{"formula": "GaAl2InP2Sb2", "sg": "#6", "xc": "PET-OMAD-S (machine-learned potential)", "K0 [GPa]": 60}
{"formula": "HfRuTiSi2", "sg": "I-4m2", "xc": "DFT (PBEsol)", "K0 [GPa]": 180}
{"formula": "Ti4ZrCu", "sg": "P4/mmm", "xc": "DFT (PBEsol)", "K0 [GPa]": 118}
{"formula": "Ag5CuPt2", "sg": "#139", "xc": "EAM (force field)", "K0 [GPa]": 148}
{"formula": "LaAg2Ca", "sg": "#225", "xc": "r2SCAN meta-GGA", "K0 [GPa]": 50}
{"formula": "Ga2Al4P3As3", "sg": "Pmm2", "xc": "PET-OMAD-S+D3(BJ) (machine-learned potential)", "K0 [GPa]": 79}
{"formula": "Sc4MoAl3", "sg": "I4/mmm", "xc": "DFT (PBEsol)", "K0 [GPa]": 93}
{"formula": "RuNaF6", "sg": "#148", "xc": "SevenNet-l3i5 (machine-learned potential)", "remark": "doubtful: it relaxed to a cell whose proportions differ from the given one's by over 8%", "K0 [GPa]": 4}
{"formula": "Sn2Rh", "sg": "#225", "xc": "PET-OMAD-S (machine-learned potential)", "K0 [GPa]": 101}
{"formula": "Ti2Y", "sg": "#166", "xc": "DFT (PBEsol)", "K0 [GPa]": 75}
{"formula": "K2ThSnS4", "sg": "P2/m", "xc": "PET-MAD-S 1.6+D3(BJ) (machine-learned potential)", "K0 [GPa]": 40}
{"formula": "In5As4Sb", "sg": "#119", "xc": "DFT (PBEsol)", "K0 [GPa]": 53}